formula	symmetry	system	theory	remark	result
ordered Cd₀.₂₅Hg₀.₇₅F₂	Pm	-	HSE06	-	computed E_gap 3.11 eV
PbHg₂MgTe₂S₂	C2	-	PBEsol	doubtful	direction-averaged optical dielectric constant 9.432; mean long-wavelength refractive index 3.071
CsRbGeBr₄	I4mm	-2% (110) biaxial strain	r2SCAN	-	E(ε) − E(0) 3.145 meV per atom; direction-averaged in-plane stress σip (positive for tension) -0.682 GPa
CaSiTeO₆	P-6c2	[0001] axis strained by +4.5%, remaining dimensions unchanged	AM05	-	E(ε) − E(0) 10.21 meV per atom; uniaxial stress (+ tensile, − compressive) 6.225 GPa
W₃Si₄	I4/mmm	[110], [001] shear strain component = +1.12%	LDA	-	computed E_gap 0.00 eV
Hf₆C₂O	P-31m	-	HSE06	-	N(E) within ~0.4 eV of EF 0.554 states/eV per atom; max. Γ phonon freq. (computed cell) 614.4 cm-1
Co₂NiGe₂	R3m	-0.8% [11-20] uniaxial strain	PBEsol	-	volume per atom 11.6 Å^3/atom
ordered Mg₀.₅Cd₀.₅Cu	Fm-3m	-	LDA	-	heat of formation -0.05 eV per atom